Formula & Symmetry & System & Functional & Remark & Result \\
\hline
AlRh & Pm$\bar{3}$m & chromium-on-rhodium substitution (CrRh) & RPBE on r2SCAN geometries & not checked against measurements & Cr impurity formation energy, referenced to bulk Cr and bulk Rh 2.16 eV \\
interstitial Ga in amorphous Ta$_{75}$Si$_{25}$ & - & relaxed from the largest voids, mean over sites & r²SCAN & not checked against measurements; a learned potential made the glass & solution energy relative to bulk Ga 0.89 eV \\
a 6-atom Al cluster on bare C54-TiSi2(001) & - & unreacted with the surface & GGA-PBEsol & the same calculation in r2SCAN+rVV10 missed its lab check; a larger cell may hold a lower, longer shape; the thin slab distorts; the surface is metastable, as it has a lower form & energy difference between heaped or upright and flat-lying structures (former minus latter) 0.24 eV \\
oxidation of the Si-C linkage of Si(OH)$_{2}$F-CH$_{2}$SiH$_{3}$ (a SiC or SiCO cluster model) by H$_{2}$SO$_{5}$ in aqueous solution & - & 3 further explicit waters, etchant at 1 mol/L, its parts already together, multistep oxidation & LC-ωPBE-D3(BJ)/SMD//B3LYP-D4 & this method missed its lab check & activation free energy at 25 °C (largest rise from the reactants or any earlier minimum) 158.1 kJ mol⁻¹; base-10 logarithm of the per-bond Eyring rate in s⁻¹ at 25 °C and a pre-associated etchant concentration of 1 mol L⁻¹ -14.9 \\
the reaction HCO* → CH* + O* on Ir(100) & - & - & optB88-vdW//rev-vdW-DF2 & the same calculation in rev-vdW-DF2 missed its lab check & activation energy from the adsorbed reactant 0.61 eV \\
P at the Σ9 (114)[1-10] symmetric tilt grain boundary in fcc Cu & - & substituting for Cu, 0.92 solute atoms per nm² & r2SCAN + Landauer transport & this method missed its lab check on pure metals' clean boundaries; a lower structure may exist; may not be converged & segregation-induced change in GB specific resistance 0.081 fΩ m²; AR 0.199 fΩ m²; electron reflection coefficient R (mean) 18.4 %; conductance per area from the Landauer formula 0.9240 ×10¹⁵ S/m² \\
anatase TiO$_{2}$(101) fluorinated to 5.2 terminal and 5.2 bridging F per nm², following replacement of 0.9 O per nm² with 2 F apiece & - & removal of one surface atom as TiF4(g), 1.16 nm² cell & HSE06//r2SCAN+rVV10 & not checked against measurements; a rebuilt layer, which a real surface needn't reach; an upper bound & E$_{rem}$, lowest value among the sites found, any ligands sourced from the surface 1.35 eV \\
rearranged form of α-cristobalite SiO2(101) with NH2, after replacing 4.9 NH2 per nm² by F & - & reaction NH2(surface) + 1/2 F2(g) → F(surface) + 1/2 N2(g) + H2(g), 1.63 nm² cell & rev-vdW-DF2//r2SCAN+rVV10 & not checked against measurements; a rebuilt layer, which a real surface needn't reach; the surface is metastable, as it has a lower form & coverage-averaged reaction energy, 0 → this coverage -2.59 eV \\
4H-SiC & P63mc & Zn on Si's site, on the hexagonal site of Si, net spin 3 μB at charge +1 and 2 μB at charge 0 & r²SCAN & the spin is unsure; one charge would lose its carrier to a band; such energies were too low in their lab check & E$_{em}$ for electron capture at q = +1 (vertical, if radiative) 2.39 eV; vertical photoionisation energy for hole release from charge state +1 0.22 eV \\
Pd adatom on Au(111) & - & - & transition-state theory on r2SCAN+rVV10 & this method missed its lab check on barriers; only a scale, as the barrier is under 3 kT & per-path rate constant for hopping in the lowest-barrier direction at 250 °C 1.4e+11 s⁻¹; per-path rate constant for hopping in the lowest-barrier direction at 400 °C 2.6e+11 s⁻¹ \\
H-containing amorphous SiOCN (11 at.% H, simulated as Si$_{40}$O$_{40}$N$_{18}$C$_{10}$H$_{14}$) & - & reaction Si-N + CH3OH → Si-OCH3 + H-N of one molecule with one Si-N bond, lowest found in a search over such bonds & r2SCAN+rVV10 & this method missed its lab check on reaction energies; the glass is a bond-switching model & net reaction energy E$_{rxn}$ (reference: molecule in vacuum and empty glass matrix, negative values favorable) -1.50 eV \\
S at a subsurface interstitial site of the Ni/Si-terminated NiSi(010) surface & - & axes b < a < c, 1.7 S atoms/nm², most stable site up to 2.15 Å deep & rev-vdW-DF2 & metastable, as a structure with a displaced host atom lies over 1 eV lower & height h of S above the top atoms of the bare surface -1.34 angstrom; d$_{min}$(S–Si) 2.12 angstrom; d$_{min}$(S–Ni) 2.13 angstrom; QTAIM charge of S -0.90 e \\
GaMe3 adsorbed on fluorinated hexagonal La2O3(0001), with 15.0 F per nm² & - & coverage 0.83 per nm², intact & r2SCAN+rVV10 & not checked against measurements; one of several forms of this termination; the surface is metastable, as it has a lower form & energy of adsorption, negative when adsorption is favorable -1.03 eV \\
all-amorphous Al$_{2}$O$_{3}$-on-SiO$_{2}$ stack & - & O atom (bonded to 3 Al at 1.80 to 1.81 Å; 2.7 Å from the defect's centre; 0.5 Å into the amorphous Al2O3 from the interface) at interstitial H (charge -1; 1.4 Å into the amorphous SiO2 from the interface) in a stack & HSE06 ΔSCF & atoms' shifts narrowly missed their lab check; one small model of the interface & O 1s binding energy shift relative to the average inside the defect-free amorphous Al$_{2}$O$_{3}$ -0.02 eV \\
SiH$_{2}$Cl$_{2}$* → SiH$_{2}$Cl* + Cl* on Si-terminated CoSi$_{2}$(111) with 4.0 Cp nm⁻² preadsorbed & - & 1.49 nm² cell & harmonic transition-state theory on rev-vdW-DF2 & this method missed its lab check on clean surfaces' barriers; the layer has a lower arrangement that the search missed; the barrier may be too low, as DFT didn't follow the whole path & log10 of the forward rate constant in s⁻¹ at 200 °C -5.1; log10 of the forward rate constant in s⁻¹ at 300 °C -1.9; log10 of the forward rate constant in s⁻¹ at 400 °C 0.3; log10 of the unblocked reaction probability per gas-surface encounter at 300 °C (no blocking by the layer) -14.2 \\
am-In$_{2}$O$_{3}$ & - & In atom (neighbours O at 2.12, 2.12, 2.14, 2.20, 2.25 and 2.38 Å; nearest metal In at 3.32 Å; 2.42 Å from the defect) at interstitial H (charge +1; as a hydroxyl; nearest metals In at 2.4 Å, In at 2.6 Å, In at 2.7 Å, In at 2.9 Å and In at 3.0 Å) & LAK ΔSCF on r2SCAN geometries & not checked against measurements; a learned potential made the glass; without the cell's charged background, about 0.2 eV higher per unit of positive charge & ΔBE(In 3d) relative to the In mean in the defect-free film 0.09 eV \\
zircon-type O$_{4}$SiZr & - & vacancy–fluorine complex (VO–FO), charge 0, spin 1/2, about Cs symmetry, nucleus: Zr with 6 O at 2.11 to 2.27 Å and 1 F at 2.28 Å, 3.07 Å from the atom with the most spin & HSE & this charge is never the stable one & integrated spin magnetization in the atom's Voronoi volume 0.235 electrons; atomic s spin population ρ$_{s}$ (PAW sphere) 0.028 electrons; atomic p spin population ρ$_{p}$ (PAW sphere) 0.004 electrons; d-orbital spin population in the atom's PAW sphere 0.147 electrons; atomic f spin population ρ$_{f}$ (PAW sphere) 0.001 electrons \\
reaction Pt(CH3)3Cp(g) + CH3CH(CH3)OH(g) → Pt(s) + CH3C(CH3)O(g) + 4 C2H2(g) + 4 H2(g) & - & - & rev-vdW-DF2 & this method missed its lab check, putting depositions too far uphill & electronic energy change of the reaction, ΔE 9.41 eV; reaction free energy at 200 °C with each gas at 1 bar 3.58 eV; reaction free energy at 300 °C with each gas at 1 bar 2.60 eV; reaction free energy at 400 °C with each gas at 1 bar 1.61 eV \\
protolytic cleavage of a ligand from Ga(CH$_{3}$)$_{3}$ by CH$_{3}$C(O)OH yielding Ga(CH$_{3}$C(O)O)(CH$_{3}$)$_{2}$ and CH$_{4}$ in the gas phase & - & - & ωB97X-D3(BJ) & - & activation entropy ΔS‡ at 298 K and 1 bar for the singlet pathway from isolated reactants -177.7 J/(mol K); ΔE$_{ZPE}$ (singlet TS minus separated reactants) -3.8 kJ mol⁻¹ \\
a-In-Ga-O (cation ratio In:Ga = 2:1) & - & O atom (bonded to 2 In and 1 Ga; 3.16 Å from the defect) at an O vacancy holding two H (charge +2; as one H on metal and a hydroxyl; the missing O was bonded to 2 In and 2 Ga; nearest metals Ga at 1.9 Å, In at 2.2 Å, In at 2.3 Å, Ga at 3.3 Å and Ga at 3.5 Å) & LAK on r2SCAN geometries & such values missed their lab check; a learned potential made the glass & ¹⁷O quadrupolar coupling constant C_Q 3.22 MHz \\
a free-standing (001) film of 6 cation layers cut from polar orthorhombic (Pca21) HfO2 & - & polar axis c, 1×2 cell, with 2 × (OH⁻ added on the positive face and H⁺ added on the negative face), doped with 2 N for O and 1 O vacancy per 52 Å² cell, dopants in the outermost cation layer at the polarization's negative face & one-shot HSE06 on r2SCAN+rVV10 orbitals and geometries & the same calculation in r2SCAN+rVV10 missed its lab check; the doped film is only metastable with the dopants in the middle; includes a rearrangement of a face with the dopants in the middle & dopant segregation energy ΔE$_{seg}$ from the middle of the film (negative when favoured) -1.014 eV per N \\
a-In-Zn-O (cation ratio In:Zn = 2:1) & - & O atom (bonded to 3 In and 1 Zn; 3.95 Å from the defect) at interstitial H (charge -1; as H on metal; nearest metals In at 1.8 Å, In at 2.1 Å, In at 2.4 Å, Zn at 3.0 Å and Zn at 3.1 Å) & HSE06 on r2SCAN geometries & such values missed their lab check; a learned potential made the glass; usually not the lowest form at this charge & ¹⁷O quadrupolar coupling constant C_Q -3.74 MHz \\
Re & P63/mmc & free-standing 0.74 nm diameter [2-1-10] nanowire, 8 atoms per repeat & r²SCAN & not checked against measurements; partly reconstructed from the ideal cut & energy per atom relative to the bulk crystal at 0 K 1.779 eV/atom; (E − E$_{bulk}$)/A at 0 K (A the nominal surface area) 3.57 J m-2 \\
rutile GeO$_{2}$ & P4$_{2}$/mnm & ruthenium-on-germanium substitution (RuGe), charge +1, spin 3/2, about D2h symmetry, nucleus: Ru with 6 O at 1.91 to 1.94 Å, part of the defect and with the most spin & PBEsol on HSE06 geometries & transition-metal guests' couplings missed their lab check; not a gapped ground state in this method; the orbital term is left out, and may be large & isotropic hyperfine coupling constant a$_{iso}$ for ruthenium-101 38.6 MHz; ¹⁰¹Ru anisotropic hyperfine constant b (A∥ = a + 2b) -1.52 MHz \\
cubic Y2O3 & Ia-3 & Co on Y's site, charge -2, spin 1, on the Y site with 6 O at a mean 2.28 Å, about C1 symmetry, nucleus: O with 1 Co at 2.09 Å and 3 Y at 2.22 to 2.29 Å, 2.09 Å from the atom with the most spin & PBEsol on HSE06 geometries & - & ¹⁷O A$_{iso}$ -11.0 MHz; axial component of the ¹⁷O hyperfine tensor, (A∥ − A$_{iso}$)/2 -2.63 MHz; e²qQ/h for ¹⁷O -2.49 MHz; integrated spin magnetization in the atom's Voronoi volume 0.043 electrons \\
surface reaction CH$_{3}$CH$_{2}$I* → C$_{2}$H$_{5}$* + I* on the (0001) face of ruthenium at an initial methylcyclopentadienyl (MeCp) coverage of 1.9 nm⁻² & - & 1.59 nm² cell & rev-vdW-DF2 & this method missed its lab check on clean surfaces' barriers; the clean surface's cell may differ in width; further bonds break past the saddle & change in apparent activation energy relative to the clean surface, both measured from the gas phase 0.23 eV \\
GaAl7N8 & Cm & K on Ga's site, an ordered alloy & DD-RSH-CAM & - & distance between K and its nearest neighbor N in the -1 charge state 2.27 angstrom; distance of the K atom from the lattice site, charge -1 0.18 angstrom; distance between K and its nearest neighbor N in the -2 charge state 2.35 angstrom; distance of the K atom from the lattice site, charge -2 0.12 angstrom \\
Si atom adsorbed on the Si-terminated C49-ZrSi$_{2}$(130) surface & - & ideal cut, lowest-energy termination & PBEsol + transition-state theory with r2SCAN vibrations & the same calculation in r2SCAN missed its lab check on pure metals' adatoms; a lower path may exist; this ideal face wouldn't be stable in equilibrium & log10[D$_{d}$ (cm²/s)] along [001] at T = 300 °C -8.0 \\
Ge & - & tin–sulfur complex (SnGe–SGe), at the measured lattice, charge +2, atom: S with 3 Ge at 2.49 to 2.50 Å and 1 Sn at 2.65 Å, part of the defect & HSE06 ΔSCF on r2SCAN geometries & such values missed their lab check, which had only other elements; one k-point can split like atoms by about 0.3 eV; less sure, as charge may have moved towards the hole & S 2p core-level binding energy shift relative to substitutional S on the Ge site in charge state 0 1.17 eV \\
gaseous Ru(tBu-dad) & - & name: (1,4-di-tert-butyl-1,4-diazabutadiene)ruthenium & G0W0@ωB97X-D3(BJ)//ωB97X-D3(BJ) & not checked against measurements; a ground state's spin is unsure & ionization energy of occupied level 19, counted from the highest, degenerate levels grouped 13.0 eV; ionization energy of occupied level 20, counted from the highest, degenerate levels grouped 13.1 eV; ionization energy of occupied level 21, counted from the highest, degenerate levels grouped 13.9 eV; ionization energy of occupied level 22, counted from the highest, degenerate levels grouped 14.4 eV; ionization energy of occupied level 23, counted from the highest, degenerate levels grouped 14.8 eV; ionization energy of occupied level 24, counted from the highest, degenerate levels grouped 15.3 eV \\
Co replacing Mo at the coincidence interface between tetragonal MoSi$_{2}$ (110) and β-phase Si$_{3}$N$_{4}$ (0001) & - & one solute atom per 0.53 nm², matched at 3:1 surface cells, rotated by 29.9°, Si3N4 strained by 3.1% and 2.8% & RPBE & not checked against measurements; an idealized interface, with no sites tried inside the Si3N4 & segregation energy at the most stable site, relative to a substitutional site in bulk MoSi$_{2}$ (negative = favorable segregation) -2.75 eV \\
AlOs & Pm$\bar{3}$m & freestanding (110) thin film (t = 4.03 nm), 19 atomic layers & r²SCAN & - & optimized spacing between layers 1 and 2, counted from the top surface 2.119 angstrom; optimized spacing between layers 2 and 3, counted from the top surface 2.105 angstrom; optimized spacing between layers 3 and 4, counted from the top surface 2.121 angstrom \\